{"compound": "Cr₂K₃LiO₈", "space_group": "P-3m1, no. 164", "method": "r2SCAN + SOC", "spin-splitting energy ΔE (VB) [meV]": 0.00, "valence-band spin-splitting coefficient α [eV Å]": 0.00, "conduction-electron spin splitting [meV]": 0.00, "spin-splitting coefficient αCB [eV Å]": 0.00}
{"compound": "AsMgPd", "space_group": "P4/nmm, no. 129", "method": "r²SCAN", "volume-normalised absorption cross-section of a small spherical particle in water over 400–700 nm [μm²/μm³]": 15, "volume-normalised absorption cross-section of a small spherical particle in water over 700–1350 nm [μm²/μm³]": 14}
{"compound": "Na₁₅Pb₄", "space_group": "I-43d, no. 220", "method": "HSE", "maximum absolute site-projected moment within Pb spheres [Bohr magnetons]": 0.11}
{"compound": "SbTa", "space_group": "P4/nmm, no. 129", "method": "r2SCAN+rVV10", "average interband dielectric loss factor ε″ over the 800–2500 nm band": 41}
{"compound": "Br₆GeRbV", "space_group": "P312, no. 149", "method": "r2SCAN+U+rVV10", "in-plane (ab) electron effective mass [m_e]": 4.0, "electron effective mass along c [m_e]": 9.3}
{"compound": "Sc2Mn12P7", "space_group": "P-6", "method": "r²SCAN", "partial DOS of Sc 3d states at EF per eV and Sc atom": 0.40, "partial DOS of Mn 3d states at EF per eV and Mn atom": 0.61, "partial DOS of P 3p states at EF per eV and P atom": 0.12}
{"compound": "F₁₁LaZr₂", "space_group": "Ibam, no. 72", "method": "HSE", "computed smallest valence-to-conduction band separation at the same k-point [eV]": 8.32, "computed Eg (with SOC) [eV]": 8.29}
{"compound": "Ir₂SrTaTi", "space_group": "I-4m2, no. 119", "method": "r²SCAN", "reflectivity at 450 nm [%]": 44, "reflectivity at 550 nm [%]": 41, "reflectivity at 633 nm [%]": 45, "reflectivity at 650 nm [%]": 45}
{"compound": "ordered KI₀.₅Br₀.₅", "space_group": "R-3m, no. 166", "method": "r2SCAN+rVV10 shifted to the HSE06 gap", "n(0)": 1.68, "ion-clamped dielectric constant": 2.81, "refractive index at a wavelength of 589 nm": 1.71, "zero-frequency electronic birefringence Δn(0)": 0.003, "589 nm birefringence": 0.003, "Abbe number": 31}
{"compound": "(O2)SnF5", "space_group": "C2", "method": "r2SCAN+rVV10", "single-crystal elastic constant C11 [GPa]": 34.3, "single-crystal elastic constant C12 [GPa]": 5.3, "single-crystal elastic constant C13 [GPa]": 16.7, "single-crystal elastic constant C22 [GPa]": 175, "single-crystal elastic constant C23 [GPa]": 6.7, "single-crystal elastic constant C33 [GPa]": 40.8}
{"compound": "As₂La₄SbSe", "space_group": "P2/m, no. 10", "system": "121Sb Mössbauer parameters", "method": "r2SCAN+rVV10", "Sb isomer shift relative to InSb [mm/s]": 1.06, "quadrupolar coupling constant at the Sb nucleus [mm/s]": -0.55, "zz component of the Sb electric-field-gradient tensor in its principal axis system [×10²¹ V/m²]": 1.26, "η of the EFG at Sb": 0.59}
{"compound": "Cl₆CrLi₂Na", "space_group": "C2/c, no. 15", "method": "r2SCAN+U", "electron effective mass mn* (density of states) [m_e]": 11, "electron effective density of states (Nc) at 300 K [per cm³]": 8.7e+20, "energy separation to the next conduction band of the same spin [eV]": 0.14, "hole eff. mass [m_e]": 5.2, "density-of-states mass md* for holes [m_e]": 8.2, "NV (300 K) [per cm³]": 5.9e+20}
{"compound": "Cu₃GaLa₂Sn₄", "space_group": "P-4m2, no. 115", "method": "r²SCAN", "Ga quadrupolar coupling magnitude [MHz]": 21.2, "highest nuclear quadrupole resonance frequency of gallium [MHz]": 10.6}
{"compound": "AuZn₅", "space_group": "Cm, no. 8", "method": "r²SCAN", "imaginary part of the interband dielectric function at 0.5 eV": 66, "imaginary part of the interband dielectric function at 0.75 eV": 48, "imaginary part of the interband dielectric function at 1 eV": 31, "imaginary part of the interband dielectric function at 1.25 eV": 30, "imaginary part of the interband dielectric function at 1.5 eV": 35, "imaginary part of the interband dielectric function at 2 eV": 36}
{"compound": "Br₆KVY", "space_group": "P-31c, no. 163", "method": "HSE", "maximum absolute site-projected moment within V spheres [Bohr magnetons]": 2.60}
{"compound": "Hf₂Rh₉Ti", "space_group": "P4/mmm, no. 123", "method": "r²SCAN", "mean Bader effective charge QB of Hf [e]": 1.79, "mean Bader effective charge QB of Ti [e]": 1.56, "mean Bader effective charge QB of Rh [e]": -0.57}